orthorhombic ZnGeAsP (I2₁2₁2₁), at a temperature of 300 K
functional: r²SCAN
wavenumber below which vibrational modes carry 50% of the heat current: 45 cm-1
wavenumber below which vibrational modes carry 90% of the heat current: 101 cm-1

Cu2NiSiS4 (Fmm2), at 600 K
functional: r²SCAN
wavenumber below which vibrational modes carry 50% of the heat current: 44 cm-1
wavenumber below which vibrational modes carry 90% of the heat current: 82 cm-1